| crystal | symmetry | theory | remark | result |
|---|---|---|---|---|
| LaS(100) [Fm-3m]/Mo2N(100) [I4_1/amd] interface, coincidence cell 2 | - | r2SCAN+rVV10 | - | ideal work of separation (W_sep) 1.67 J/m2; shortest film–substrate distance 2.62 Å; Φ(LaS) − Φ(Mo2N) -1.93 eV |
| Nb2O5(110) covered by Re(0001) | - | r2SCAN+rVV10 | this method failed a lab check: a work of adhesion's change between two substrates | separation work 1.59 J/m2; work of adhesion Wad (at most 2γ_metal) 1.59 J/m2; equilibrium contact angle 120 degrees |
| Co1 Si3 Ta8 | P422 | r²SCAN | - | cell volume per atom 15.9 Å3/atom |
| La2O2S(0001) [P-3m1] on a LaOF(101) [P4/nmm] substrate | - | r2SCAN+rVV10 with HSE06 band edges | - | valence band offset (La2O2S relative to LaOF) 0.829 eV; conduction band offset (La2O2S relative to LaOF) -1.48 eV |
| GaN(11-20) [P6_3mc]/GaP(100) [F-43m] interface | - | r2SCAN+rVV10 | - | ideal work of separation (W_sep) 1.76 J/m2; shortest film–substrate distance 1.93 Å; interfacial dipole 0.496 eV |
| ScS(100) [Fm-3m]/ZnS(110) [F-43m] interface | - | r2SCAN+rVV10 | - | shortest film–substrate distance 2.59 Å; interfacial dipole -1.45 eV |
| P213 RhSi(100) on P63/mmc BaNiO3(11-20) | - | r2SCAN+rVV10 | - | shortest film–substrate distance 1.67 Å; interfacial dipole 0.276 eV |
| Ba1 Fe2 La1 O5 | P4/mmm | r²SCAN | - | ΔEf -2.54 eV per atom |
| SrBi2Ta2O9(100) [Cmc2_1] on an AgCuS(010) [Cmcm] substrate | - | r2SCAN+rVV10 with HSE06 band edges | - | valence band offset (SrBi2Ta2O9 relative to AgCuS) -2.70 eV; conduction band offset (SrBi2Ta2O9 relative to AgCuS) -0.0935 eV |
| Sc2C(0001) [P-3m1]/Be(0001) [P6_3/mmc] interface, coincidence cell 2 | - | r2SCAN+rVV10 | - | ideal work of separation (W_sep) 3.53 J/m2; shortest film–substrate distance 2.60 Å; Φ(Sc2C) − Φ(Be) -1.11 eV |
| KBr(100) [Fm-3m] on a Ca4Sb2O(001) [I4/mmm] substrate, coincidence cell 2 | - | r2SCAN+rVV10 with HSE06 band edges | - | valence band offset (KBr relative to Ca4Sb2O) -3.22 eV; conduction band offset (KBr relative to Ca4Sb2O) 0.929 eV |
| Na2Fe2GeO6 | P43 | r2SCAN+U | - | bulk elastic modulus 49 GPa |